DFT results

Crystal, Case, Theory, Remark, Adsorbate binding energy Eb (more negative = stronger binding) [eV]
WF6 adsorbed on α-cristobalite SiO2(101) with 2.4 OSiMe3 and 2.4 OH per nm², "coverage 0.61 per nm², intact", RPBE-D3//r2SCAN+rVV10, not checked against measurements; one of several forms of this termination, -0.29